{"compound": "monoclinic Ba4Ir2CuAu intermetallic", "space_group": "Pm, No. 6", "method": "DFT (r2SCAN)", "density [g/cm³]": 6.669, "mean distance to the nearest neighbour [Å]": 2.886, "mean distance from Cu to its 3 nearest neighbours [Å]": 2.509, "mean distance from Au to its 3 nearest neighbours [Å]": 2.695}
{"compound": "tetragonal Mg2Y2AgAu3 intermetallic", "space_group": "I4mm, No. 107", "method": "DFT (r2SCAN)", "density [g/cm³]": 9.341, "mean distance to the nearest neighbour [Å]": 2.926, "lattice constant a [Å]": 4.874, "lattice constant c [Å]": 13.85, "mean distance from Au to its 14 nearest neighbours [Å]": 3.189, "mean distance from Ag to its 14 nearest neighbours [Å]": 3.191}
{"compound": "orthorhombic CoRh2Se2S2", "space_group": "Imma, No. 74", "method": "DFT (r2SCAN)", "density [g/cm³]": 6.755, "mean distance to the nearest neighbour [Å]": 2.240, "lattice constant a [Å]": 6.925, "lattice constant b [Å]": 7.009, "lattice constant c [Å]": 9.862, "mean distance from S to its 4 nearest neighbours [Å]": 2.332}
{"compound": "La2Ni3Au4", "space_group": "Fmmm", "method": "DFT (r2SCAN)", "density [g/cm³]": 12.46, "mean distance to the nearest neighbour [Å]": 2.754, "lattice constant a [Å]": 5.340, "lattice constant b [Å]": 9.149, "lattice constant c [Å]": 13.54, "mean distance from Au to its 11 nearest neighbours [Å]": 2.964}
{"compound": "monoclinic MnPdCo3Ni3 intermetallic", "space_group": "Pm, No. 6", "method": "DFT (r2SCAN)", "density [g/cm³]": 9.093, "mean distance to the nearest neighbour [Å]": 2.457, "lattice constant a [Å]": 4.970, "lattice constant b [Å]": 4.136, "lattice constant c [Å]": 5.044, "β of the conventional cell [°]": 115.1}
{"compound": "cubic ordered K0.25Li1.75O", "space_group": "P-43m, No. 215", "method": "hybrid DFT (HSE06)", "density [g/cm³]": 2.126, "mean distance to the nearest neighbour [Å]": 2.064, "lattice constant a [Å]": 4.912, "mean distance from Li to its 4 nearest neighbours [Å]": 2.105, "mean distance from K to its 4 nearest neighbours [Å]": 2.327}
{"compound": "tetragonal hafnium titanium zirconium oxide (HfTi5Zr2O2)", "space_group": "I4/mmm, No. 139", "method": "DFT (r2SCAN)", "density [g/cm³]": 6.646, "mean distance to the nearest neighbour [Å]": 2.316, "lattice constant a [Å]": 6.025, "lattice constant c [Å]": 8.704, "mean distance from Hf to its 2 nearest neighbours [Å]": 2.219, "mean distance from Ti to its 2 nearest neighbours [Å]": 2.131}
{"compound": "triclinic sodium lithium tungsten oxide (Na2Li4W3O12)", "space_group": "P-1, No. 2", "method": "DFT (r2SCAN)", "density [g/cm³]": 4.312, "mean distance to the nearest neighbour [Å]": 1.851, "lattice constant a [Å]": 9.098, "lattice constant b [Å]": 9.135, "lattice constant c [Å]": 9.311, "mean distance from Li to its 4 nearest neighbours [Å]": 1.985}
{"compound": "Rb3NbSeSTe2", "space_group": "Cm", "method": "hybrid DFT (HSE06)", "density [g/cm³]": 3.672, "mean distance to the nearest neighbour [Å]": 2.775, "lattice constant a [Å]": 8.889, "lattice constant b [Å]": 12.91, "lattice constant c [Å]": 7.174, "β of the conventional cell [°]": 128.2}
{"compound": "monoclinic strontium magnesium tin oxide (SrMg5Sn2O)", "space_group": "Cm, No. 8", "method": "DFT (PBEsol)", "density [g/cm³]": 4.023, "mean distance to the nearest neighbour [Å]": 2.415, "lattice constant a [Å]": 11.46, "lattice constant b [Å]": 6.400, "lattice constant c [Å]": 5.209, "β of the conventional cell [°]": 91.83}
{"compound": "monoclinic Sr4AsP3F4", "space_group": "Cm, No. 8", "method": "DFT (r2SCAN)", "density [g/cm³]": 4.196, "mean distance to the nearest neighbour [Å]": 2.408, "lattice constant a [Å]": 8.425, "lattice constant b [Å]": 8.027, "lattice constant c [Å]": 7.268, "β of the conventional cell [°]": 106.8}
{"compound": "monoclinic TaVPt2 intermetallic", "space_group": "C2/m, No. 12", "method": "DFT (r2SCAN)", "density [g/cm³]": 17.03, "mean distance to the nearest neighbour [Å]": 2.667, "lattice constant a [Å]": 9.079, "lattice constant b [Å]": 5.453, "lattice constant c [Å]": 6.676, "β of the conventional cell [°]": 132.8}
{"compound": "rhombohedral La3Au3AsP2H3", "space_group": "R3, No. 146", "method": "DFT (r2SCAN)", "density [g/cm³]": 8.761, "mean distance to the nearest neighbour [Å]": 2.157, "lattice constant a [Å]": 7.422, "lattice constant c [Å]": 13.68, "mean distance from As to its 3 nearest neighbours [Å]": 2.662, "mean distance from P to its 3 nearest neighbours [Å]": 2.488}
{"compound": "Cs2U2HfTiTe10", "space_group": "P2/m", "method": "DFT (PBEsol)", "density [g/cm³]": 7.184, "mean distance to the nearest neighbour [Å]": 3.027, "lattice constant a [Å]": 6.124, "lattice constant b [Å]": 8.318, "lattice constant c [Å]": 10.18, "β of the conventional cell [°]": 90.05}
{"compound": "rhombohedral BaSbO3", "space_group": "R-3, No. 148", "method": "hybrid DFT (HSE06)", "density [g/cm³]": 6.733, "mean distance to the nearest neighbour [Å]": 2.192, "lattice constant a [Å]": 5.992, "lattice constant c [Å]": 14.61, "mean distance from Sb to its 6 nearest neighbours [Å]": 2.123}
{"compound": "tetragonal Hf2ZrTi7Zn10 intermetallic", "space_group": "I4mm, No. 107", "method": "DFT (r2SCAN)", "density [g/cm³]": 7.450, "mean distance to the nearest neighbour [Å]": 2.714, "lattice constant a [Å]": 4.482, "lattice constant c [Å]": 31.88, "mean distance from Zr to its 8 nearest neighbours [Å]": 2.803, "mean distance from Ti to its 8 nearest neighbours [Å]": 2.719}
{"compound": "monoclinic Cs2NaLiGe2F12", "space_group": "C2, No. 5", "method": "DFT (r2SCAN)", "density [g/cm³]": 3.495, "mean distance to the nearest neighbour [Å]": 1.974, "lattice constant a [Å]": 13.76, "lattice constant b [Å]": 9.384, "lattice constant c [Å]": 5.322, "β of the conventional cell [°]": 112.3}
{"compound": "Cu6GaGe", "space_group": "Pmm2", "method": "DFT (r2SCAN)", "density [g/cm³]": 8.854, "mean distance to the nearest neighbour [Å]": 2.565, "mean distance from Ge to its 12 nearest neighbours [Å]": 2.591, "mean distance from Ga to its 12 nearest neighbours [Å]": 2.590}
{"compound": "triclinic Zn6SiGe2O12", "space_group": "P1, No. 1", "method": "DFT (r2SCAN)", "density [g/cm³]": 4.615, "mean distance to the nearest neighbour [Å]": 1.778, "lattice constant a [Å]": 8.749, "lattice constant b [Å]": 8.752, "lattice constant c [Å]": 8.756, "mean distance from Si to its 4 nearest neighbours [Å]": 1.641}
{"compound": "Pr2Ni2O3N", "space_group": "Fmmm", "method": "DFT (PBEsol)", "density [g/cm³]": 8.179, "mean distance to the nearest neighbour [Å]": 2.044, "lattice constant a [Å]": 6.401, "lattice constant b [Å]": 7.632, "lattice constant c [Å]": 7.666, "mean distance from O to its 2 nearest neighbours [Å]": 1.930}
{"compound": "tetragonal AgBiSb2Te4", "space_group": "I4/mmm, No. 139", "method": "DFT (r2SCAN)", "density [g/cm³]": 7.286, "mean distance to the nearest neighbour [Å]": 3.060, "lattice constant a [Å]": 6.293, "lattice constant c [Å]": 12.32, "mean distance from Sb to its 6 nearest neighbours [Å]": 3.125, "mean distance from Bi to its 6 nearest neighbours [Å]": 3.150}
{"compound": "hexagonal W6CoNi3Al6 intermetallic", "space_group": "P-6, No. 174", "method": "DFT (r2SCAN)", "density [g/cm³]": 10.82, "mean distance to the nearest neighbour [Å]": 2.581, "lattice constant a [Å]": 6.961, "lattice constant c [Å]": 5.487, "mean distance from Co to its 11 nearest neighbours [Å]": 2.608, "mean distance from Ni to its 11 nearest neighbours [Å]": 2.626}
{"compound": "Pd4Mn5PtNi4", "space_group": "Amm2", "method": "DFT (PBEsol)", "remark": "not the ground state", "density [g/cm³]": 10.19, "mean distance to the nearest neighbour [Å]": 2.556, "lattice constant a [Å]": 3.877, "lattice constant b [Å]": 3.875, "lattice constant c [Å]": 24.53, "mean distance from Pt to its 12 nearest neighbours [Å]": 2.743}
{"compound": "monoclinic Ba2YInAg2S2Se4", "space_group": "C2/m, No. 12", "method": "hybrid DFT (HSE06)", "density [g/cm³]": 5.783, "mean distance to the nearest neighbour [Å]": 2.716, "lattice constant a [Å]": 13.88, "lattice constant b [Å]": 4.199, "lattice constant c [Å]": 10.59, "β of the conventional cell [°]": 90.63}